Q: What does r²SCAN-D4//ωB97X-D3(BJ) give for the gas-phase dissociative ionization e⁻ + SiMe(OMe)3 → Si(OMe)3⁺ + CH3 + 2 e⁻ (remark: not checked against measurements)?
A: The thermochemical threshold at 0 K is 10.02 eV.

Q: What does ωB97M-V//PBE0-D3(BJ) give for the gas-phase reaction Pt(EtCp)Me3 → Pt(EtCp)Me2 + Me (remark: not checked against measurements)?
A: The bond dissociation energy at 298 K (as an enthalpy) is 216.3 kJ/mol, the G(products) − G(reactants) at 298 K and 1 bar is 163 kJ/mol, the G(products) − G(reactants) at 500 K and 1 bar is 128 kJ/mol and the G(products) − G(reactants) at 700 K and 1 bar is 93 kJ/mol.

Task: estimate the r²SCAN+rVV10 result for the reaction Si-H + CH3OH → Si-OCH3 + H2 of one molecule with one Si-H bond in hydrogenated silicon nitride glass (SiN:H, H atomic fraction 20%) represented by Si44N62H26 (for a single site chosen for its low-energy product, bond length 1.49 Å, the Si under attack bound to 1 H and 3 N and the departing H to 1 Si) (remark: not checked against measurements; the glass is a bond-switching model).
Answer: initial-state energy (molecule next to the bond) referenced to the free gas and the bare glass -0.73 eV

Q: What does LAK + Boltzmann transport give for Rh-terminated Pnma Rh2Si(001) with a flat, clean surface (as-cut d12 = 0.66 Å, second layer (Si), 1x1 surface unit cell) (remark: the same calculation in r2SCAN missed its lab check on pure metals)?
A: The complement of the specularity parameter, 1 - p (0 for specular scattering) is 0.280, the direction-averaged (ρ − ρ_bulk)·d per surface of a thick film is 8.35 μΩ cm nm, the Δρ·d per surface, thick-film limit, I ∥ [010] is 7.98 μΩ cm nm, the Δρ·d per surface, thick-film limit, I ∥ [100] is 8.74 μΩ cm nm, the 1 - p, unrelaxed (0 for a specular surface) is 0.292 and the Δρ·d per surface, thick-film limit, p = 0 is 29.83 μΩ cm nm.